Calculated properties

Li$_{3}$ScTi$_{4}$Co$_{2}$Ni$_{3}$Ge$_{5}$ [P1, no. 1]; r²SCAN+rVV10; V/N: 13.2 Å³ per atom